Computed values

Q: What does PBEsol give for As_S (site 5 of 8) in trigonal Mg3Zn5S8 [P3m1, trigonal] (substitution level 1/24)?
A: The substitution energy E_sub is 3.56 eV.

Task: estimate the HSE06 result for Nb_Ta (site 2 of 3) in tetragonal TiTa3Mo4 [P4/mmm, tetragonal] (substitution level 1/12).
Answer: substitution energy E_sub 0.11 eV

Task: estimate the LDA result for Pd_Cu in rhombohedral BaNiCu2 [R-3m, rhombohedral] (substitution level 1/16) (remark: doubtful: it includes the strain energy of another functional's geometry).
Answer: substitution energy E_sub -0.79 eV

Q: What does PBEsol give for Cl_C (next to 3 Al and 3 Zr) in rhombohedral Al4Zr2C5 [R-3m, rhombohedral] (substitution level 1/20)?
A: The substitution energy E_sub is -0.39 eV.

Task: estimate the r2SCAN result for Hg_Zn in rhombohedral Mg5Zn [R32, rhombohedral] (substitution level 1/8).
Answer: substitution energy E_sub -0.53 eV

Task: estimate the PBEsol result for Ba_Rb (site 2 of 2) in orthorhombic CsRb4Br5 [Immm, orthorhombic] (substitution level 1/12).
Answer: substitution energy E_sub 0.55 eV

Task: estimate the HSE06 result for Hf substituting for V in Mg3V2O8 [Cmce] (1 in 4) (remark: doubtful: it includes the strain energy of another functional's geometry).
Answer: substitution energy E_sub 0.99 eV

Q: What does LDA give for O_N (site 1 of 5) in monoclinic Ga3Al3N5P [Cm, monoclinic] (substitution level 1/15) (remark: doubtful: it includes the strain energy of another functional's geometry)?
A: The substitution energy E_sub is -0.79 eV.